Simulation summary

compound	system	functional	remark	Hirshfeld spin population of Cu, N↑ − N↓ [μB]	N↑ − N↓ [μB]
one Cu atom on free-standing pristine graphene, at 2% biaxial tension	at the transition state for passing through	r2SCAN+rVV10	the spin state depends on the k-mesh	0.09	1